Calculated properties

[HSE] m-HfO2, Si_Hf–W_Hf, most favourable atomic arrangement for each defect charge (remark: not checked against measurements): relaxation volume for q = +1, E_F at the VBM = -5.6 Å3, relaxation volume in charge state +1 with the Fermi level at the conduction band minimum = -5.5 Å3
[harmonic transition-state theory on optB88-vdW//rev-vdW-DF2] reaction Ni(EtCp)2* → Ni(cyclo[C(CHCH3)CHCHCHCH])(EtCp)* + H* on Ni/Si-terminated NiSi(111) precovered with 5.2 Cl per nm², A = 1.54 nm² (remark: the same calculation in rev-vdW-DF2 missed its lab check on clean surfaces' barriers; the layer rearranges into a higher form than its reference, and a lower one may exist; the search may have missed a lower arrangement of the layer; may be too fast, as any rise to the separated fragments isn't counted): log10(k_f/s⁻¹) at 200 °C = 5.9, log10(k_f/s⁻¹) at 300 °C = 7.2, log10(k_f/s⁻¹) at 400 °C = 8.1
[r2SCAN+rVV10] Si2H6 adsorbed on single-layer WSe2 without a substrate, not dissociated, surface concentration 0.66E14 cm-2 (remark: not checked against measurements): energy of adsorption, negative when adsorption is favorable = -0.28 eV
[B3LYP-D4/C-PCM] TS3 (aq.) of Si-N hydrolysis in cluster Si(NH2)2(OH)-NHSiH3 modelling Si3N4 under acid, H3O⁺, 1 further explicit water, etchant at 1 mol/L, associative path; at this point: 2 H transfers: d(Si–N) for the bond to the leaving group = 1.902 Å, imaginary-mode frequency ν_i (magnitude) = 328 cm-1
[r2SCAN+rVV10//rev-vdW-DF2] CH2CH2OH adsorbed on Ir(111) precovered with 3.1 acac per nm², 1.61 nm² cell, acac: acetylacetonate (remark: the same calculation in rev-vdW-DF2 missed its lab check on clean surfaces; the layer rearranges into a lower form than its reference; the layer has a lower arrangement that the search missed; the search may have missed a lower arrangement of the layer): formation energy relative to CH4(g), H2O(g) and H2(g) = 1.87 eV
[harmonic transition-state theory on optB88-vdW//rev-vdW-DF2] reaction Ru(chd)(CO)3* → Ru(CO)3* + chd* on Al-terminated RuAl(100) precovered with 22.3 Ru per nm², 1.61 nm² cell, chd: 1,3-cyclohexadiene (remark: the same calculation in rev-vdW-DF2 missed its lab check on clean surfaces' barriers; the surface itself rearranges; the layer rearranges into a higher form than its reference, and a lower one may exist; an adsorbate's ring lies on the surface, and has nearly left its metal; it may split as it lands; the barrier may be too high, as the path starts above the reactants' lowest state; the program warned about an electronic state; the search may have missed a lower arrangement of the layer; may be too fast, as any rise to the separated fragments isn't counted): log10(k_f/s⁻¹) at 200 °C = 8.9, log10(k_f/s⁻¹) at 300 °C = 9.6, log10(k_f/s⁻¹) at 400 °C = 10.2
[GGA-PBEsol] amorphous SiO2 with 4.1 OH/nm², band of the N-C stretch of CH3 bonded to N (mixed with the C-C stretch of CH3 bonded to C; the lower in wavenumber of 2 such; one mode per cell) at the reacting site before the step (O)2Hf(NEtMe)2* + H2O → (O)2Hf(NEtMe)(OH)* + HNEtMe (earlier: Hf(NEtMe)4 binds at O-H and loses NEtMe as HNEtMe, then the grafted group loses NEtMe as HNEtMe to another O-H), simulation cell of 1.5 nm² (remark: not checked against measurements; one small patch, and a learned potential made the glass): IR band intensity per simulation cell (electric field along the surface normal) = 18 km/mol
[r2SCAN ΔSCF on r2SCAN+rVV10 geometries] bare GaN (10-10) substrate, O atom (bonded to 2 O) of intact adsorbed O3, surface concentration Γ = 1.01 nm⁻² (remark: not checked against measurements; at best metastable, as a reacted form is lower): initial-state part of the O 1s shift (relative to O bonded to 2 O in gaseous O3) = -5.57 eV
[rev-vdW-DF2//r2SCAN+rVV10] tetragonal SrTiO3(001) with a TiO2 top layer, originally bare, after O-to-Br substitution of 5.0 O per nm² at 2 Br per replaced O, reaction O(surface) + 2 HBr(g) → 2 Br(surface) + H2O(g), cell area 1.21 nm² (remark: not checked against measurements; a rebuilt layer, which a real surface needn't reach): average ΔE of reaction over the coverage range from zero to the present coverage = -1.28 eV, mean energy change of the reaction on going from 2.5 nm⁻² to this coverage = -0.76 eV
[r2SCAN with semicore states] amorphous indium gallium oxide with an atomic In:Ga ratio of 1:5, In atom (bonded to 6 O at 2.06 to 2.39 Å), no defects, quench #4 (remark: such values missed their lab check, which had only other elements; a learned potential made the glass; the sign means little, as η is near 1): ¹¹⁵In quadrupolar coupling constant C_Q = -213 MHz
[transition-state theory on RPBE with r2SCAN+rVV10's prefactor] single Bi atom adsorbed at the B step edge (triangular microfacet) of Ag(111) (remark: the same calculation in r2SCAN+rVV10 missed its lab check on barriers): edge-diffusion jump rate per path along the base of the step at 25 °C = 3.3e+06 s⁻¹, edge-diffusion jump rate per path along the base of the step at 100 °C = 4.3e+07 s⁻¹, edge-diffusion jump rate per path along the base of the step at 250 °C = 7.9e+08 s⁻¹, edge-diffusion jump rate per path along the base of the step at 400 °C = 4e+09 s⁻¹
[r2SCAN+rVV10] one S atom on free-standing monolayer h-BN with a single B vacancy, where it lands: harmonic wavenumber ν̃ of the highest-frequency guest mode (rigid membrane) = 501 cm-1, 2nd highest harmonic vibrational frequency of the guest (sheet fixed) = 490 cm-1, 3rd highest harmonic normal-mode frequency of the guest with all host atoms frozen = 339 cm-1
[r2SCAN+rVV10 on rev-vdW-DF2 geometries] bare Re(0001) substrate, ordered monolayer of the carboxylic acid C13H26O2 (R-COOH → RCOO* + ½ H2, R = dodecyl), molecular coverage 5.08 nm⁻², 1 per periodic cell (remark: not checked against measurements): average reaction energy per adsorbate (uncoated surface and gas as reference, negative = favourable) = -2.50 eV, work function of the bare surface = 5.17 eV
[r²SCAN] S-on-Mo substitution at the tetragonal-MoSi2(110)/TiN(001) coincidence interface, A = 1.06 nm² per solute, coincidence lattice of 6:12 surface meshes, azimuthal rotation 1.7°, TiN strained by 2.7% and -3.8% (remark: this method missed its lab check; an idealized interface, with no sites tried inside the TiN): Rice-Wang change in work of separation per solute atom, solute on the TiN fracture surface (negative if embrittling) = -1.08 eV, solute effect on work of separation, ΔW_sep per unit area, solute on the TiN cleavage surface = -0.16 J m⁻²
[PBE0-D3(BJ)/SMD//B3LYP-D4] H3PO4-assisted hydrolysis of the Si–N bond of SiF2-NH in the SiF2NH(SiH2NH) ring (a silicon nitride cluster model) in aqueous solution, with 3 extra explicit water molecules and 1 M etchant, via an associative route (remark: this method missed its lab check; another path, with a much lower barrier, may be taken instead; ωB97M-V's Si-N barriers are far below those from measured etch rates): Gibbs energy of activation at 25 °C taken as the largest increase from the reactants or any preceding minimum = 52.4 kJ/mol, log10 of the pseudo-first-order Eyring rate constant per bond in s⁻¹ at 25 °C and 1 mol/L etchant = 3.6
[PBE0-D3(BJ)//ωB97X-D3(BJ)] gas-phase dissociative ionization e⁻ + CoCp(CO)(OH2) → CoCp(CO)⁺ + H2O + 2 e⁻ (remark: not checked against measurements; a ground state's spin is unsure): thermochemical reaction threshold ΔE(0 K) = 7.54 eV
[r2SCAN+rVV10] monoclinic ZrO2 (P21/c) alloyed with Zn and Mo at 6.25% and 6.25% of the metal sites, respectively, relaxed lattice parameters and positions (zero stress), one Zr28Zn2Mo2O64 SQS, no configurational averaging: density = 5.845 g/cm³, effective frequency of the polar phonons = 333 cm-1
[r²SCAN] N on O's site near the interface of amorphous HfO2 on amorphous InGa3Zn2O8, 1.1 Å into the amorphous HfO2 from interface 1, at a site bonded to 3 Hf (remark: one site in one model; a metastable level in HSE06; includes a wider rearrangement of the stack; not converged with the cell's size; the same calculation in HSE06 missed its lab check): +2/+1 trap level above the valence band edge of amorphous InGa3Zn2O8 = 1.48 eV, +1/0 trap level above the valence band edge of amorphous InGa3Zn2O8 = 1.42 eV
[RPBE//r2SCAN+rVV10] H/Si(100)-(2×1) with H-Si-Si-H dimers, etch step (*Si)2(*SiH)Si• + IF5(g) → (*Si)2(*SiH)SiF + IF4(g) (the dangling bond taking F from IF5), in-plane cell area of 1.18 nm² (remark: not checked against measurements; other bonds change too): ΔE_rxn with reactants and products at infinite separation = -1.99 eV, energy of the adsorbed products relative to the separated reactants = -2.68 eV, desorption energy of the gas-phase product = 0.69 eV
[CCSD(T)//ωB97X-D3(BJ)] the gas-phase protolysis Al(CH3)2Cl + CH3SH → Al(CH3S)(CH3)Cl + CH4 (remark: the same calculation in ωB97M-V missed its lab check on activation energies): activation enthalpy ΔH‡ at 298 K for the singlet pathway from isolated reactants = 22.5 kJ/mol
[r2SCAN+rVV10] dicobalt hexacarbonyl tert-butylacetylene adsorbed on Si0.5Ge0.5(100)-(2×1), with one Cl on each dimer atom, coverage 0.41 per nm², intact (remark: one random arrangement of the alloy): deformation energy of the surface = 0.01 eV, ΔE_def of the adsorbate = 0.02 eV, interaction term of the adsorption energy, with adsorbate and surface in their deformed geometries = -0.66 eV, nonlocal vdW term of the adsorption energy = -0.49 eV
[LAK on r2SCAN geometries] amorphous gallium zinc oxide with an atomic Ga:Zn ratio of 1:5, Ga atom (bonded to 4 O; 3.60 Å from the defect) at an O vacancy with one H 2.3 Å away (charge -1; as H on metal; the missing O was bonded to 2 Ga and 1 Zn; the metals nearest to the vacant site are Ga at 1.6 Å, Ga at 1.8 Å, Zn at 2.5 Å, Zn at 2.9 Å and Zn at 3.3 Å) (remark: such values missed their lab check; a learned potential made the glass; metals trap two of the electrons, and in HSE06 such forms are almost never as stable as charge +1): nuclear quadrupole coupling constant C_Q of ⁷¹Ga = -15.3 MHz
[LAK on r2SCAN geometries] non-crystalline In–Ga–Zn oxide with [In]:[Ga]:[Zn] = 2:1:2, O atom (bonded to 2 In and 2 Zn; 2.81 Å from the defect) at interstitial H (charge +1; as a hydroxyl; nearest metals Zn at 2.4 Å, Zn at 2.5 Å, Zn at 2.5 Å, In at 2.6 Å and In at 3.0 Å) (remark: such values missed their lab check; a learned potential made the glass; includes a lasting rearrangement of the glass): ¹⁷O quadrupolar coupling constant C_Q = 2.58 MHz
[r2SCAN-D4/SMD//B3LYP-D4] NH3-assisted hydrolysis of the B-O bond in BF2-OSi(OH)3 (a borosilicate glass cluster model) in aqueous solution, with 3 extra explicit water molecules and 1 M etchant, via an associative route (remark: this method missed its lab check): complexation free energy at 25 °C (reactant complex minus separated reactants) = -2.5 kJ/mol, ΔG of the first intermediate (adduct) vs. separated reactants at 25 °C = -82.2 kJ/mol, ΔG of TS2 vs. separated reactants (H transfer, 25 °C) = -28.6 kJ/mol, relative Gibbs energy of the adduct INT2 (25 °C, separated reactants as zero) = -24.7 kJ/mol, ΔG of the product complex vs. separated reactants (25 °C) = -75.1 kJ/mol